First-principles data

ωB97M-V//ωB97X-D3(BJ) run on gaseous Ru(NH2)(hfac)(CO)2, name: amidodicarbonyl(hexafluoroacetylacetonato)ruthenium (remark: not checked against measurements; spin-contaminated) finished: vertical electron detachment energy of the anion = 3.31 eV
ωB97M-V//ωB97X-D3(BJ) run on gaseous BMe3(SMe2), name: (dimethyl sulfide)trimethylboron (remark: not checked against measurements; spin-contaminated; the ion is at best metastable) finished: vertical photodetachment energy of the anion (loosely associated fragments) = 3.07 eV
r2SCAN-D4//ωB97X-D3(BJ) run on gaseous CuCl(NMe3), name: chloro(trimethylamine)copper (remark: not checked against measurements; the ion is at best metastable) finished: vertical photodetachment energy of the anion (loosely associated fragments) = 1.85 eV
r2SCAN-D4//ωB97X-D3(BJ) run on gaseous Ni(CO)2(NCMe), name: (acetonitrile)dicarbonylnickel (remark: not checked against measurements) finished: vertical electron detachment energy of the anion = 0.92 eV